Crystal	Case	Method	Remark	Bader charge of Mo (ground state) [e]	Bader charge of Mo (with the core hole, counting its charge) [e]
clean Mo(110) surface	surface Mo atom (bonded to 10 Mo, and to N and Si of the adsorbate; 0.1 Å above the adsorbate-free surface's top heavy atom) beside reacted SiH3(NEt2) (split into C4H11NSi (on Mo) and 2 × H (on Mo)), adsorbate coverage of 0.89 per nm²	r2SCAN on r2SCAN+rVV10 geometries	other products may be lower	0.26	-0.20